Computed values

Formula & System & Functional & Remark & Result \\
\hline
4H-SiC(000-1):H (1 H per top C) & etch step (*Si)CH3 + H(g) → *Si• + CH4(g) (H• breaking the last C-Si back bond, from the C side; once the site has reacted with 2 H2), supercell cross-section 0.98 nm² & transition-state theory on rev-vdW-DF2//r2SCAN+rVV10 & r2SCAN+rVV10 missed its lab check on barriers; a lower path may exist; on the hexagonally stacked one of this polytype's two terraces; semilocal DFT tends to lower or remove radicals' barriers & log₁₀ of the barrier-crossing rate (s⁻¹ per free site) from the gas phase at 25 °C and 1 Torr 3.9; log₁₀ of the barrier-crossing rate (s⁻¹ per free site) from the gas phase at 250 °C and 1 Torr 4.5; log₁₀ of the barrier-crossing rate (s⁻¹ per free site) from the gas phase at 600 °C and 1 Torr 4.9; log10 of the forward rate constant (s⁻¹) at 25 °C, starting from the adsorbed reactant 8.8 \\
monoclinic P21/c Hf0.5Zr0.5O2 (001) film sandwiched between short-circuited Rh(110) electrodes & 8 cation planes thick, ordered alloy, clamped to the polar phase's lattice, twofold axis a along the polar phase's long axis, fcc Rh strained to fit the film, abrupt single-domain model, at the narrower of its two interfaces & r2SCAN+rVV10 & not checked against measurements & N_contacts/A for O(film)–Rh(electrode) 8.8 per nm²; smallest interatomic separation between film-side O and electrode-side Rh 1.97 Å; average O(film)–Rh(electrode) bond length 2.12 Å; N_contacts/A for Hf(film)–Rh(electrode) 11.4 per nm²; smallest interatomic separation between film-side Hf and electrode-side Rh 2.79 Å; average Hf(film)–Rh(electrode) bond length 3.19 Å \\
SiHCl3* → SiHCl2* + Cl* on Co/Si-terminated CoSi(100) with 4.3 preadsorbed PF3 per nm² & cell cross-section 1.17 nm^2 & harmonic transition-state theory on optB88-vdW//rev-vdW-DF2 & the same calculation in rev-vdW-DF2 missed its lab check on clean surfaces' barriers; an adsorbed state may be short-lived; the saddle has no imaginary mode on a rigid slab; an earlier saddle may be higher & log10(k_f/s⁻¹) at 200 °C -3.5; log10(k_f/s⁻¹) at 300 °C -0.9; log10(k_f/s⁻¹) at 400 °C 0.9 \\
cubic diamond (C) & Mg-Sn pair (MgC–SnC), charge -2, atom: Mg with 9 C at 1.81 to 2.24 Å and 1 Sn at 2.29 Å, part of the defect & HSE06 ΔSCF on r2SCAN geometries & such values missed their lab check, which had only other elements; one k-point can split like atoms by about 0.3 eV; the frozen core may make Mg's shifts 10 to 20% too large & Mg 2p binding energy minus that of magnesium substituting for carbon in charge state -2 2.19 eV \\